DFT results

Hf8C5N3 (space group R-3m), neutral missing Hf atom (v(Hf)) (next to 3 C and 3 N), pure-element reservoirs, 32-atom supercell | r2SCAN+SOC (remark: doubtful: it includes the strain energy of another functional's geometry) | formation energy E_f 5.54 eV
NaBaBO3 (space group C2/m) | DFT-HSE06 | calculated widest gap in the density of states around E_F 5.530 eV | calculated electronic gap between occupied and empty levels 5.530 eV
Ti2CF2 MXene, two-dimensional structure, 1 ML | rVV10 | cleaving energy 0.40 J/m2
Ta2MoO6 (space group P42/mnm), (001) surface, 4.3 Å film | r2SCAN+rVV10 | work function φ 3.38 eV
Ca5Zn4Ga (101) (space group P4/mmm), 14.2 Å slab | DFT-PBEsol | density of states within about 0.2 eV of the Fermi energy 0.688 states/eV per atom
Zr2TaS6 (space group C2/m), two-dimensional structure, 1 ML | HSE06+D3(BJ) | calculated band gap 0.00 eV
Al3InGe4O14 (space group R-3m) | MACE-MPA-0 (machine-learned potential) | shear modulus (VRH average) 59.38 GPa | Young's modulus (Voigt–Reuss–Hill average) 161.8 GPa | highest Γ-point phonon frequency of the simulation cell 890.1 cm^-1 | VRH Poisson's ratio 0.362 | v_L (polycrystal) 7.094 km/s | polycrystalline shear wave velocity 3.299 km/s
Ca2ScBiO6 (space group P2_1/c), Sb-on-Bi substitution (Sb(Bi)), sublattice concentration 1/4 | DFT-r2SCAN | lattice parameter a 5.550 Å | b-axis length 5.738 Å | lattice parameter c 9.701 Å | avg. dopant–NN distance (6 neighbors) 2.002 Å | relative change in mean atomic volume -1.335 %
low cristobalite (silicon dioxide), Au-on-Si substitution (Au(Si)), doped with 12.5% gold | DFT-HSE06 | calculated widest gap in the density of states around E_F 3.148 eV | calculated electronic gap between occupied and empty levels 1.034 eV | total magnetic moment per cell 1 μB | largest on-site spin moment 0.297 μB [experiment: undoped SiO2 (amorphous): band gap 8.9 eV (approximate)]
Sc2InN (space group P6_3/mmc) | DFT-PBEsol | density of states within about 0.2 eV of the Fermi energy 0.555 states/eV per atom | shear modulus (VRH average) 70.98 GPa | Young's modulus (Voigt–Reuss–Hill average) 174.7 GPa | elastic stiffness c11 214.9 GPa | elastic stiffness c12 67.53 GPa | elastic stiffness c13 49.76 GPa
SrRh2Sn2 (space group Cmme), Bi-on-Sn substitution (Bi(Sn)) (5-fold site), sublattice concentration 1/12 | DFT-PBEsol | substitution energy 0.64 eV
Sc2InGaO6 (space group R3), neutral missing In atom (v(In)), supercell of 40 atoms | DFT-PBEsol | calculated widest gap in the density of states around E_F 3.104 eV | calculated electronic gap between occupied and empty levels 0.155 eV